Simulation summary

Task: estimate the DFT (r2SCAN) result for HfCo2Ga [Fm-3m].
Answer: average DOS within approximately ±0.2 eV of the Fermi level 0.327 states/eV per atom, mean Fermi velocity ⟨v_F⟩ 4.413 10⁵ m/s, DOS spin polarization near E_F 75.86 % and maximum atom-resolved spin moment 0.754 Bohr magnetons

Q: What does WC give for orthorhombic Ta3HfC4 [Cmmm]?
A: The average DOS within approximately ±0.2 eV of the Fermi level is 0.302 states/eV per atom.

Q: What does DFT (LDA) give for tetragonal NiRuW2 [P4/mmm]?
A: The average DOS within approximately ±0.2 eV of the Fermi level is 0.555 states/eV per atom and the mean Fermi velocity ⟨v_F⟩ is 5.212 10⁵ m/s.

Q: What does HSEsol+SOC give for tetragonal In3Pd2Pt [P4/mmm]?
A: The average DOS within approximately ±0.2 eV of the Fermi level is 0.312 states/eV per atom.

Task: estimate the hybrid DFT (HSE06) result for cubic AlPdLi2 [F-43m] (on the lattice of Li2AgAl).
Answer: average DOS within approximately ±0.2 eV of the Fermi level 0.342 states/eV per atom and mean Fermi velocity ⟨v_F⟩ 9.524 10⁵ m/s

Q: What does r2SCAN+rVV10 give for tetragonal Ir3NiSc4 [I4/mmm]?
A: The average DOS within approximately ±0.2 eV of the Fermi level is 0.401 states/eV per atom.

Q: What does rev-vdW-DF2 give for cubic Zn3Zr [Pm-3m]?
A: The average DOS within approximately ±0.2 eV of the Fermi level is 0.659 states/eV per atom and the mean Fermi velocity ⟨v_F⟩ is 4.275 10⁵ m/s.

Task: estimate the hybrid DFT (HSE06) result for RuPd5 [P-62m].
Answer: average DOS within approximately ±0.2 eV of the Fermi level 1.156 states/eV per atom

Q: What does HISS give for Ta2Si [I4/mcm] (-1.2% uniaxial strain along [100])?
A: The average DOS within approximately ±0.2 eV of the Fermi level is 0.342 states/eV per atom, the strain-induced change in total energy is 2.034 meV per atom and the axial stress under uniaxial loading (tensile positive) is -3.221 GPa.

Task: estimate the r2SCAN+SOC result for Sr3Ga4 [Immm].
Answer: average DOS within approximately ±0.2 eV of the Fermi level 0.608 states/eV per atom

Task: estimate the DFT (LDA) result for tetragonal CoTiSi [P4/nmm] (at 10 GPa).
Answer: average DOS within approximately ±0.2 eV of the Fermi level 0.800 states/eV per atom

Task: estimate the AM05 result for tetragonal GaCo2Y3 [P4/mmm] (-1.5% biaxial strain in the (001) plane).
Answer: average DOS within approximately ±0.2 eV of the Fermi level 0.609 states/eV per atom, DOS spin polarization near E_F 10.57 % and maximum atom-resolved spin moment 0.631 Bohr magnetons

Q: What does hybrid DFT (HSE06) give for hexagonal Cu3Pd2Ba [P6/mmm] (on the lattice of BaNi2Cu3)?
A: The average DOS within approximately ±0.2 eV of the Fermi level is 0.236 states/eV per atom.

Q: What does rev-vdW-DF2 give for tetragonal W5NbTa2 [P-4m2]?
A: The average DOS within approximately ±0.2 eV of the Fermi level is 0.496 states/eV per atom.

Task: estimate the DFT (LDA) result for cubic NiCuV6 [Pm-3].
Answer: average DOS within approximately ±0.2 eV of the Fermi level 1.514 states/eV per atom

Q: What does OFR2 give for SnGe3C2 [P3m1] (-1.6% biaxial strain in the (0001) plane)?
A: The average DOS within approximately ±0.2 eV of the Fermi level is 0.152 states/eV per atom, the strain-induced change in total energy is 6.330 meV per atom and the average in-plane stress (tensile positive) is -3.609 GPa.

Q: What does DFT (r2SCAN) give for orthorhombic InCu2Sr2 [Immm]?
A: The average DOS within approximately ±0.2 eV of the Fermi level is 0.490 states/eV per atom, the Voigt–Reuss–Hill shear modulus is 20.57 GPa, the Young's modulus (Voigt–Reuss–Hill average) is 53.06 GPa, the Voigt-Reuss-Hill Poisson ratio ν_VRH is 0.289, the longitudinal sound velocity v_l (polycrystalline) is 3.577 km/s and the polycrystalline transverse sound velocity is 1.947 km/s.

Q: What does rMGGAC give for rhombohedral NiIr4Si2 [R-3m] (+3% biaxial strain in the (0001) plane)?
A: The average DOS within approximately ±0.2 eV of the Fermi level is 0.561 states/eV per atom.

Q: What does DFT (r2SCAN) give for tetragonal Ga2ZnMgBa [I-4m2] (-1% uniaxial strain along [110])?
A: The average DOS within approximately ±0.2 eV of the Fermi level is 0.418 states/eV per atom, the strain-induced change in total energy is 0.520 meV per atom and the axial stress under uniaxial loading (tensile positive) is -0.746 GPa.

Q: What does DFT (r2SCAN) give for hexagonal AuLiBa2As2 [P-6m2] (-1% biaxial strain in the (10-10) plane)?
A: The average DOS within approximately ±0.2 eV of the Fermi level is 0.022 states/eV per atom, the strain-induced change in total energy is 1.661 meV per atom and the average in-plane stress (tensile positive) is -0.996 GPa.

Q: What does DFT (r2SCAN) give for monoclinic VCsS2 [C2/c] (on the lattice of CsVSe2)?
A: The average DOS within approximately ±0.2 eV of the Fermi level is 0.365 states/eV per atom, the DOS spin polarization near E_F is 100 % and the maximum atom-resolved spin moment is 1.786 Bohr magnetons.

Q: What does DFT (LDA) give for cubic Zr3Ge [Pm-3m] (on the lattice of Ti3Ge)?
A: The average DOS within approximately ±0.2 eV of the Fermi level is 1.021 states/eV per atom and the mean Fermi velocity ⟨v_F⟩ is 4.263 10⁵ m/s.

Task: estimate the DFT (PBEsol) result for rhombohedral SnPd5 [R32] (on the lattice of Au5Sn).
Answer: average DOS within approximately ±0.2 eV of the Fermi level 0.826 states/eV per atom

Task: estimate the DFT (LDA) result for monoclinic ordered Sn0.5Ge0.5 [C2/m] (at 2 GPa).
Answer: average DOS within approximately ±0.2 eV of the Fermi level 0.011 states/eV per atom

Task: estimate the PBEsol+SOC result for ZrAu4 [I4/m] (on the lattice of TiAu4).
Answer: average DOS within approximately ±0.2 eV of the Fermi level 0.382 states/eV per atom

Q: What does LDA+SOC give for Nb3WMo4 [P4/mmm]?
A: The average DOS within approximately ±0.2 eV of the Fermi level is 0.555 states/eV per atom.

Task: estimate the HSEsol result for VO [P4/nmm] (+2.25% shear strain between [100] and [001]).
Answer: average DOS within approximately ±0.2 eV of the Fermi level 0.413 states/eV per atom, mean Fermi velocity ⟨v_F⟩ 4.209 10⁵ m/s, strain-induced change in total energy -6.052 meV per atom and τ -6.840 GPa

Q: What does DFT (LDA) give for alpha′-Ag3In [Pm-3m]?
A: The average DOS within approximately ±0.2 eV of the Fermi level is 0.283 states/eV per atom and the mean Fermi velocity ⟨v_F⟩ is 12.53 10⁵ m/s.

Task: estimate the HISS result for Fe2Co [I4/mmm].
Answer: average DOS within approximately ±0.2 eV of the Fermi level 0.242 states/eV per atom, DOS spin polarization near E_F -11.65 % and maximum atom-resolved spin moment 3.291 Bohr magnetons

Q: What does WC give for tetragonal NiHfSi2 [P4/nmm]?
A: The average DOS within approximately ±0.2 eV of the Fermi level is 0.585 states/eV per atom.

Task: estimate the DFT (PBEsol) result for rhombohedral La2AsTe [R-3m] (-0.5% biaxial strain in the (11-20) plane).
Answer: average DOS within approximately ±0.2 eV of the Fermi level 0.438 states/eV per atom, mean Fermi velocity ⟨v_F⟩ 5.469 10⁵ m/s, strain-induced change in total energy 0.571 meV per atom and average in-plane stress (tensile positive) -0.613 GPa

Q: What does DFT (LDA) give for tetragonal Hf3Se2 [I4/mmm] (+0.5% uniaxial strain along [110])?
A: The average DOS within approximately ±0.2 eV of the Fermi level is 0.353 states/eV per atom, the strain-induced change in total energy is 0.409 meV per atom and the axial stress under uniaxial loading (tensile positive) is 1.296 GPa.